Calculated properties

With DFT (r2SCAN), we obtain for an O atom (bonded to 2 In and 1 Ga; 2.38 Å from the defect) at an O vacancy (charge +2; the missing O was bonded to 3 In and 1 Zn; nearest metals Zn at 2.1 Å, In at 2.2 Å, In at 2.8 Å, In at 2.9 Å and Ga at 3.1 Å) in amorphous In-Ga-Zn oxide (In:Ga:Zn = 2:1:1) (remark: not checked against measurements; a learned potential made the glass; includes a lasting rearrangement of the glass; without the cell's charged background, about 0.2 eV higher per unit of positive charge; with the core hole its sign may differ) an initial-state O 1s core-level shift (CLS) from the mean O binding energy in the defect-free film of -0.15 eV and an O 1s binding energy shift in the initial-state approximation, relative to the same atom without the defect of 0.04 eV.
Calculations on one Re atom on free-standing pristine monolayer 1H-MoSe2 with r2SCAN+rVV10 (remark: this method missed its lab check; a second code binds it more weakly) yield a binding energy at the most stable site, relative to the free atom (positive = bound) of 2.51 eV and a saddle-point energy for permeation relative to the free atom of -1.27 eV.